Computed values

Formula & Symmetry & Case & Functional & Result \\
\hline
ordered Hg$_{0.375}$Zn$_{0.625}$S$_{0.75}$Te$_{0.25}$ & P3m1 & uniaxial [0001] strain of -1% & revPBE0 & calculated E$_{g}$^dir 1.364 eV; E(ε) − E(0) 0.688 meV/atom; applied uniaxial stress (σ > 0 for tension) -0.894 GPa \\
Ga6AlP6As & R3m & at 3 GPa & DFT-HSE06 & calculated E$_{g}$^dir 2.396 eV \\